Computed values

rhombohedral IrAlF6 (iridium aluminum fluoride) (R-3, No. 148) was studied in PET-MAD-S 1.6 (machine-learned potential), where its bulk elastic modulus equals 52 GPa.
Within vdW-DF-cx, a neutral B interstitial in TaSnSe2 (P63/mmc) (32-atom cell, from the pure elements) (remark: doubtful: it includes the strain energy of another functional's geometry) is found to have an E_f of 2.2 eV.
A neutral Si-on-C antisite in Ge5Si2C (Cm) (32-atom cell) was studied in GAM, where its DOS within ~0.4 eV of E_F equals 0.032 states/eV per atom.
orthorhombic Mg2HgS3 (magnesium mercury sulfide) (Fdd2, No. 43) was studied in LAK (remark: doubtful: it includes the strain energy of another functional's geometry), where its formation enthalpy equals -1.1 eV atom⁻¹.
A (0 1 0)-oriented surface of monoclinic GaAl4As2Sb3 (Cm, No. 8) (8.4 Å film) was studied in DFT (LDA), where its electron affinity χ equals 4.3 eV.
A neutral Zn monovacancy (V_{Zn}) (next to 3 Se and 1 Te) in monoclinic Cd4Zn2Se5Te (Cm, No. 8) (36-atom cell, from the pure elements) was studied in BLYP (remark: doubtful: it includes the strain energy of another functional's geometry), where its E_f equals 2.7 eV.
Within DFT-PBEsol, BaZrSn2O7 (C2) is found to have a volume of 16 Å3/atom.
Within PET-OMAD-S (machine-learned potential), orthorhombic Zr4Pt2Pd2Al3Ga (Imm2, No. 44) is found to have a bulk elastic modulus of 133 GPa.
A (1 1 0)-oriented surface of tetragonal Ni3CuAl2 intermetallic (P4/mmm, No. 123) (4.1 Å film) was studied in hybrid DFT (HSE06), where its E_vac − E_F equals 4.7 eV.
hexagonal Y3InN2 (yttrium indium nitride) (P6_3/mmc, No. 194) was studied in HSE12, where its DOS within ~0.4 eV of E_F equals 0.260 states/eV per atom.
A neutral Pb-on-Li antisite defect (Pb_{Li}) (site 2 of 2) in rhombohedral Li2CaPbCl6 (lithium calcium lead chloride) (R3, No. 146) (30-atom cell) was studied in hybrid DFT (HSE06), where its average outward breathing displacement of the defect's nearest neighbours equals 0.240 Å and its largest displacement of a host atom equals 0.717 Å.
tetragonal Hf2CrN3 (hafnium chromium nitride) (I4/mmm, No. 139) was studied in DFT-PBEsol (remark: without LO-TO splitting), where its highest-frequency Γ mode without LO–TO splitting equals 733 cm^-1.
Within DD-r²SCANH, monoclinic Ga2AlP3 (gallium aluminum phosphide) (Cm, No. 8) is found to have a calculated largest E_g near the Fermi energy of 2.426 eV and a calculated occupied-unoccupied gap of 2.426 eV.
Within DFT (LDA), the (010) surface of W3Mo2Ni (Amm2) (9.7 Å film) is found to have an E_vac − E_F of 3.9 eV.
Nb2WCrC2 (P4mm) was studied in hybrid DFT (HSE06), where its DOS within ~0.4 eV of E_F equals 0.416 states/eV per atom.
A neutral Ti vacancy (next to 6 Al and 6 Ti) in Ti2Al (P-62m) (36-atom cell, Al-rich) was studied in hybrid DFT (HSE06) (remark: doubtful: it includes the strain energy of another functional's geometry), where its E_f equals 2.8 eV.
Within MS-B86bl, a neutral Ge monovacancy (V_{Ge}) in tetragonal LaNiGe (lanthanum nickel germanide) (P4/nmm, No. 129) (24-atom cell) is found to have a DOS within ~0.4 eV of E_F of 0.793 states/eV per atom.
rhombohedral Mg2Zn3S3Te2 (R3m, No. 160) was studied in DFT-PBEsol (remark: without LO-TO splitting), where its highest-frequency Γ mode without LO–TO splitting equals 357 cm^-1.
Within DFT (r2SCAN), a (1 0 0)-oriented surface of orthorhombic ScTaCo2Bi2 intermetallic (Pmn2_1, No. 31) (6.4 Å film) is found to have a mean nearest-neighbour distance of 2.523 Å, a vertical distance between the film's topmost and bottommost nuclei of 4.850 Å and a minimum nearest-neighbour distance of 2.346 Å.
Within PET-OMat-S (machine-learned potential), orthorhombic ZrNi5B2 (zirconium nickel boride) (Immm, No. 71) is found to have a Voigt–Reuss–Hill shear modulus of 95.76 GPa, a VRH Young's modulus of 250.4 GPa, a Voigt-Reuss-Hill Poisson ratio ν_VRH of 0.308, a polycrystalline longitudinal sound velocity of 6.600 km/s, a transverse elastic wave velocity in the polycrystal of 3.478 km/s and a Debye temperature derived from elastic moduli of 526.2 K.
A N dopant on an O site (N_{O}) (site 2 of 4) in tetragonal Ba3ZrTa2O9 (barium zirconium tantalum oxide) (P4/mmm, No. 123) (1 in 18) was studied in DFT (r2SCAN), where its lattice parameter along the a axis equals 4.128 Å, its lattice parameter c equals 12.44 Å, its mean dopant–neighbour distance over the 2 closest atoms equals 2.016 Å and its lattice volume change on a per-atom basis equals 0.381 %.
Within hybrid DFT (HSE06), a neutral native Y interstitial (Y_{i}) in triclinic Y3RhSi3 (yttrium rhodium silicide) (P-1, No. 2) (28-atom cell, from the pure elements) (remark: doubtful: it includes the strain energy of another functional's geometry) is found to have an E_f of 4.3 eV.
orthorhombic Mn2Fe2PdPt5Ni6 (Fmm2, No. 42) was studied in SOGGA11 (remark: doubtful: it includes the strain energy of another functional's geometry), where its formation enthalpy equals -0.2 eV atom⁻¹.
Within HSEsol, orthorhombic Ir3CoSi2 (iridium cobalt silicide) (Pmc2_1, No. 26) is found to have a calculated energy band gap of 0.0 eV.
The (110) surface of Au4Al3 (I4/mmm) (12.2 Å film) was studied in r²SCAN+SOC, where its E_vac − E_F equals 4.7 eV.
Within PET-OMat-S (machine-learned potential), tetragonal Co4Cu3NiP4 (cobalt copper nickel phosphide) (I-42m, No. 121) is found to have a formation enthalpy of -0.2 eV atom⁻¹.
Within hybrid DFT (HSE06), Na4AgCl5 (R-3m) is found to have a m_e* of 0.45 mₑ.
Within DFT-PBEsol, trigonal YZr2N3 (yttrium zirconium nitride) (P-3m1, No. 164) (remark: without LO-TO splitting) is found to have a highest-frequency Γ mode without LO–TO splitting of 499 cm^-1.
Within DD-PBE0, a Ta dopant on a vanadium site (Ta_{V}) in cubic FrVN2 (francium vanadium nitride) (Fd-3m, No. 227) (1 in 8) is found to have a calculated largest E_g near the Fermi energy of 1.050 eV and a calculated occupied-unoccupied gap of 1.050 eV.
A neutral O vacancy (site 2 of 4) in Lu2Si2O7 (P41212) (44-atom cell, from the pure elements) was studied in AM05 (remark: doubtful: it includes the strain energy of another functional's geometry), where its E_f equals 6.2 eV.
Within PBEsol+DMFT, a (0001)-oriented surface of rhombohedral Cr3Fe intermetallic (R-3m, No. 166) (4.8 Å film) is found to have a largest paramagnetic-state d-shell local moment at long times of 1.849 μB, a maximum equal-time d-shell moment of 2.421 μB and a quasiparticle mass renormalisation of 2.116.
Within DFT (r2SCAN), a Co dopant on a Pt site (Co_{Pt}) (site 2 of 2) in tetragonal FePt3 intermetallic (P4/mmm, No. 123) (1 in 24) (remark: doubtful) is found to have a total spin magnetic moment of the cell of 2.68 μB.